With PBE0-D3(BJ)//ωB97X-D3(BJ), we obtain for the gas-phase dissociative ionization e⁻ + LaCp2Br → LaCp2 + Br⁺ + 2 e⁻ (remark: not checked against measurements) a thermochemical threshold energy at 0 K of 16.46 eV.

With ωB97M-V//ωB97X-D3(BJ), we obtain for the gas-phase dissociative ionization e⁻ + CrCp(NH2) → Cr(NH2)⁺ + Cp + 2 e⁻ (remark: not checked against measurements) a thermochemical threshold energy at 0 K of 10.43 eV.